r2SCAN with HSE06 band edges run on ScAg₄/zinc oxide (0001) (remark: this method failed its lab check) finished: electron barrier = -0.70 eV, hole barrier = 3.20 eV
r2SCAN with HSE06 band edges run on diplatinum silicide/zinc oxide (0001) (remark: this method failed its lab check) finished: electron barrier = -0.56 eV, hole barrier = 3.06 eV